DFT results

PBE+D3(BJ) gives a neutral missing tellurium atom (v_Te) (next to 3 Nb) in WNbSe2Te2 (space group #156) (24-atom simulation cell) an average nearest-neighbor outward relaxation at the defect site of 0.163 Å and a maximum displacement of a host atom from its unrelaxed position of 0.353 Å.